Computed values

LaWO4Cl (Pnma); r²SCAN+rVV10; density: 6.37 g/cm³; energy above competing phases: 10 meV/atom; cohesive energy: 6.55 eV/atom
cubic NZr; PBE; density: 7.21 g/cm³; energy above competing phases: -243 meV/atom; cohesive energy: 7.47 eV/atom; states at Fermi level: 0.34 per eV per atom; vs measured: density 7.3 g/cm³ (rocksalt, X-ray density), cohesive energy 7.25 eV per atom (NaCl type)
intermetallic BaPtTl (P4/nmm, #129); r²SCAN; formation energy: -0.58 eV/atom
MnO$_{6}$SbSr$_{2}$ (I4/m, #87); r²SCAN+U; volume: 12.5 Å³/atom
cesium palladium telluride (CsPdTe) (P2$_{1}$/c, #14), (100) surface; RPBE; adsorption energy of O by RPBE: 1.52 eV
Pd Σ11(113) with Y; PBE; boundary energy: 0.188 J/m²; embrittling potency: 0.042 eV per solute; segregation energy of the least bound solute: -0.285 eV; boundary expansion: 0.730 Å
cadmium zinc chloride (Cd$_{2}$ZnCl$_{6}$) (P$\bar{3}$1m, #162); HSE06; calculated band gap: 3.59 eV
Cl$_{2}$O$_{3}$RbSeY (P$\bar{1}$, #2); r²SCAN; formation energy: -2.23 eV/atom
AlLuO$_{3}$ perovskite; r²SCAN; hole self-trapping energy: 0.47 eV; depth of the self-trapped hole's level: 1.71 eV
velikite (Cu$_{2}$HgS$_{4}$Sn); r²SCAN; density: 5.59 g/cm³; energy above competing phases: 6 meV/atom; cohesive energy: 3.30 eV/atom; states at Fermi level: 0.00 per eV per atom; vs measured: density 5.66 g/cm³ (tetragonal, calculated from X-ray cell)
intermetallic KHgBi (P6$_{3}$/mmc, #194); r²SCAN+rVV10; net magnetic moment: 0.00 μB/atom
HfSeTeTl (P3m1, #156); r²SCAN+rVV10; volume: 29.5 Å³/atom